Task: estimate the r2SCAN+rVV10 result for triclinic Ti2AuPb27O33 in P1.
Answer: bulk modulus 35 GPa

Q: What does r2SCAN+rVV10 give for the (012) surface of monoclinic CoZr2P in P21/m?
A: The work function is 3.91 eV.

Task: estimate the HSE06 with spin-orbit coupling where it matters, at 300 K result for PrVO4 in I41/amd (remark: without spin-orbit coupling).
Answer: density-of-states mass of the electrons in HSE06 1.04 mₑ

Q: What does DFT-r2SCAN give for V15AsP64 in C2?
A: The energy of formation is -0.39 eV/atom.

Q: What does r2SCAN+rVV10 give for monoclinic ordered Sn0.5Ge0.5Te in Pm?
A: The density is 6.13 g/cm³, the energy above competing phases is 34 meV/atom and the cohesive energy is 3.25 eV/atom.

Task: estimate the r2SCAN+rVV10 result for Rb4AuS in P4/nmm.
Answer: density 2.76 g/cm³, energy above competing phases 157 meV/atom, cohesive energy 2.25 eV/atom and states at Fermi level 0.49 per eV per atom

Task: estimate the RPBE result for the (10-10) surface of Nb2Fe3Ir in P63/mmc (remark: on (10−10), next to Nb).
Answer: barrier to splitting adsorbed H2 in RPBE 0.14 eV and transition-state energy for splitting H2 in RPBE -0.04 eV

Q: What does r2SCAN+rVV10, from the elastic constants give for tetragonal Au2Sc in I4/mmm?
A: The longitudinal sound speed of a polycrystal is 3.97 km/s, the shear sound speed of a polycrystal is 2.01 km/s and the Debye temperature from the elastic constants is 252 K.

Task: estimate the G0W0 from r2SCAN result for Sc3InS6 in R3.
Answer: calculated band gap by G0W0 2.74 eV

Task: estimate the r2SCAN+rVV10 result for tetragonal NbNdNaKO5 in P4/nmm.
Answer: volume 14.9 Å³/atom

Q: What does r2SCAN+U give for Mg3CoV16O36 in I4?
A: The net moment is 0.00 μB/atom.

Q: What does DFT-r2SCAN give for the (014) surface of LaNbN2 in Pnma?
A: The surface energy is 1.55 J/m2.